Simulation summary

formula  space group  case  functional  remark  atomic spin population (Voronoi partitioning) [electrons]
Hf1 O2  Pca2_1  Ti_Hf–V_O center, charge -2, spin 1, on the O site with 4 Hf at a mean 2.18 Å, about C1 symmetry, nucleus: Hf with 6 O at 2.06 to 2.32 Å, 3.32 Å from the atom with the most spin  DD-PBE0 on HSE06 geometries  the electron may be partly the host's own  0.029
4H-SiC  P63mc  vanadium (V, which isn't a vacancy) on Si's site, 4H polytype, charge 0, spin 1/2, on the quasi-cubic site of Si, about Cs symmetry, nucleus: V with 4 C at 1.95 to 1.99 Å, part of the defect and with the most spin  r2SCAN on HSE06 geometries  -  0.975